DFT results

* reaction MoH2Cp2* → MoH2(cyclo[CCHCHCHCH])(Cp)* + H* on Mo(110) precovered with 1.1 (Cp) per nm², 1.75 nm² cell: harmonic transition-state theory on optB88-vdW//rev-vdW-DF2 (remark: the same calculation in rev-vdW-DF2 missed its lab check on clean surfaces' barriers; it may split as it lands; may be too fast, as any rise to the separated fragments isn't counted) log10 of the forward rate constant in s⁻¹ (200 °C) 4.0, log10 of the forward rate constant in s⁻¹ (300 °C) 5.6, log10 of the forward rate constant in s⁻¹ (400 °C) 6.8
* CH3C(C)CHC(CH3)CHO* + O* → CH3C(C)CC(CH3)CHO* + OH* step on the (10-11) surface of Ru: harmonic transition-state theory on rev-vdW-DF2 (remark: this method missed its lab check on barriers) log10 of the forward rate constant in s⁻¹ (200 °C, per site at unit coverages) -4.6, log10 of the forward rate constant in s⁻¹ (300 °C, per site at unit coverages) -1.2, log10 of the forward rate constant in s⁻¹ (400 °C, per site at unit coverages) 1.1, log10 of the backward rate constant in s⁻¹ (300 °C, per site at unit coverages) 0.6